{"compound": "Ti2Ni", "space_group": "#140", "method": "LDA (VWN)", "density of states within about 0.2 eV of the Fermi level [states/eV per atom]": 1.549}
{"compound": "4H-Ag", "method": "LDA", "density of states within about 0.2 eV of the Fermi level [states/eV per atom]": 0.278, "mean Fermi velocity [10⁵ m/s]": 13.59}
{"compound": "Fe8Pt", "space_group": "#139", "system": "spin-polarized, FM", "method": "GGA-PBEsol", "density of states within about 0.2 eV of the Fermi level [states/eV per atom]": 0.870, "spin polarisation near the Fermi level [%]": 9.40, "largest spin moment on one atom [μB]": 2.461}
{"compound": "V3Zn2", "space_group": "#139", "system": "under uniaxial strain of +1.5% in the [110] direction, other dimensions fixed", "method": "N12", "density of states within about 0.2 eV of the Fermi level [states/eV per atom]": 0.833, "energy relative to the unstrained cell [meV/atom]": 1.195, "uniaxial stress, positive in tension [GPa]": 2.479}
{"compound": "Ba2Ag3Se2P2", "space_group": "#139", "method": "vdW-DF3-opt2", "density of states within about 0.2 eV of the Fermi level [states/eV per atom]": 0.235}
{"compound": "LiMnBi", "space_group": "P4/nmm", "method": "HSE", "remark": "not the ground state", "density of states within about 0.2 eV of the Fermi level [states/eV per atom]": 0.084, "spin polarisation near the Fermi level [%]": -19.03, "largest spin moment on one atom [μB]": 4.619}
{"compound": "Cu2PdSn", "space_group": "#160", "system": "external pressure of 2.5 GPa", "method": "HSE", "density of states within about 0.2 eV of the Fermi level [states/eV per atom]": 0.275}
{"compound": "Hf4VMoN4", "space_group": "Cm", "method": "HSE", "density of states within about 0.2 eV of the Fermi level [states/eV per atom]": 0.253}